Computed values

scalar-relativistic r2SCAN gives the isolated neutral Hf–Re diatomic system (lowest state identified, spin-unrestricted SCF) a ⟨S²⟩ at 1 Å of 0.75, a ⟨S²⟩ at 1.1 Å of 0.75, a ⟨S²⟩ at 1.2 Å of 0.75, a ⟨S²⟩ at 1.3 Å of 0.75, a ⟨S²⟩ at 1.4 Å of 0.75 and a ⟨S²⟩ at 1.5 Å of 0.75.

transition-state theory on r2SCAN+rVV10 gives tetrakis(dimethylamido)hafnium adsorbed on a full inhibitor layer of (dimethylamino)trimethylsilane (bound by SiMe3(NMe2) + H* → SiC3H9* + C2H7N; 2.0 per nm²) on β-Si3N4(0001) with 6.0 OH and 6.0 NH per nm² (1.50 nm² cell, gas at 10 Pa) (remark: not checked against measurements; the slab has a lower form; with estimated vibrations) a log10(equilibrium coverage) of the molecularly adsorbed species at 250 °C, as a fraction of sites and with reactions neglected of -10.8.